Simulation summary

Task: estimate the DFT-r2SCAN result for a Ga atom (neighbours O at 1.81, 1.82 and 1.83 Å; H at 1.74 Å; nearest metal Ga at 2.90 Å; 1.74 Å from the defect) at an O vacancy holding one H (charge +1; as H on metal; the missing O was bonded to 1 In and 2 Ga; nearest metals Ga at 1.9 Å, Ga at 1.9 Å, In at 2.4 Å, In at 3.4 Å and Ga at 3.5 Å) in amorphous In-Ga-O with In:Ga = 1:1 (remark: not checked against measurements; a learned potential made the glass; without the cell's charged background, about 0.2 eV higher per unit of positive charge; with the core hole its sign may differ).
Answer: initial-state Ga 1s binding energy relative to the average for gallium in the defect-free film 0.57 eV and Ga 1s binding energy shift in the initial-state approximation, relative to the same atom without the defect 0.69 eV

Task: estimate the r2SCAN+rVV10 result for a free-standing (0001) film of 7 cation layers cut from wurtzite (P63mc) ZnO (2×2 cell, with 2 × (OH⁻ added on the positive face and H⁺ added on the negative face), doped with 1 Ca for Zn per 36 Å² cell, dopants in the middle layers) (remark: not checked against measurements).
Answer: ⟨ECoN⟩ of Ca 4.0, average bond length d$_{avg}$ at the Ca site 2.164 Å, avg. Ca partial charge (Bader) 1.52 e and mean bond-vector change far from the dopant atoms 0.02 Å

Task: estimate the BEEF-vdW on rescaled rev-vdW-DF2 geometries result for inward migration of oxygen at the Ni/Si-terminated (010) surface of NiSi (b<a<c axes, the most weakly bound of 6 adsorbed O atoms per cell (10.4 atoms/nm²), the others staying on the surface, from the minimum-energy site at the surface to the minimum-energy site in the 0–2.15 Å depth range) (remark: not checked against measurements; a whole plane shifted sideways, so it may depend on the slab's size).
Answer: overall barrier height excluding zero-point energy 2.46 eV

Task: estimate the HSE06 ΔSCF on r2SCAN+rVV10 geometries result for an N atom (in a molecule with no bond to the surface; bonded to C and N; accepting an H bond from O) of intact adsorbed 1,2,4-triazole on Si(100)-(2×1) with one OH and one H coadsorbed on each dimer in a non-alternating arrangement along the row (adsorbed at a surface density of 0.85 × 10¹⁴ per cm²) (remark: the surface is metastable, as it has a lower form).
Answer: BE(N 1s) relative to E$_{vac}$ of the surface prior to adsorption (single-line experimental calibration) 404.70 eV